Simulation summary

With DFT-LDA, we obtain for Co2CCl2 (P-3m1) a magnetic moment of 0.27 Bohr magnetons per atom.

With DFT (PBEsol), we obtain for Mn2SnS4 (Cmmm) (-2.4% biaxial strain in the (001) plane) a magnetic moment of 0.00 Bohr magnetons per atom.

With DFT (PBE), we obtain for CrMnB₄ (Pmmm) (remark: not the ground state) a magnetic moment of 0.20 Bohr magnetons per atom.

Calculations on CoNi₂WO₆ (R3) (at a pressure of 6 GPa) with DFT (PBE) yield a magnetic moment of 0.30 Bohr magnetons per atom.

Calculations on NaAg₄CrO₄ (Pmmn) with DFT (r2SCAN) yield a magnetic moment of 0.28 Bohr magnetons per atom.

With DFT (r2SCAN), we obtain for CrMn₆SbO₁₂ (C2/m) a magnetic moment of 1.35 Bohr magnetons per atom.

Calculations on CoCr₂O₄ (F4̄3m) ((111)-plane biaxial strain: -1.5%) with DFT (PBE) yield a magnetic moment of 0.86 Bohr magnetons per atom. Experiment gives unstrained CoCr2O4 (phase not stated) a saturation moment per atom of 0.0257 μB (4.2 K, measured at 10 kOe).

With DFT-LDA, we obtain for cubic perovskite KNiF₃ (Pm3̄m) a magnetic moment of 0.00 Bohr magnetons per atom.